Calculated properties

With transition-state theory on rev-vdW-DF2//r2SCAN+rVV10 (no better than guessing on published processes), we obtain for the initial uptake of tricarbonyl(trimethylenemethane)ruthenium after the inhibitor acetic acid (100 Pa; a full layer wherever it stays) on bare Ru(0001) versus amorphous SiO2 with 4.1 OH per nm² (precursor at 10 Pa) (remark: this method missed its lab check on sticking probabilities; first steps on ideal surfaces, not a film's selectivity; one patch of a glass that a learned potential made; the limits are for a further step that takes 1 s or no time; the reference surface relaxed to a lower form; the slab has a lower form; this approach missed its lab check on selectivity; uptake on Ru(0001) is rough; uptake on SiO2 may be too high) a log10 uptake-rate ratio, Ru(0001) over SiO$_2$, at 150 °C (lower bound) of -9.2 and an upper limit of log10 of the uptake rate on Ru(0001) over that on SiO$_2$ at 150 °C of -7.9.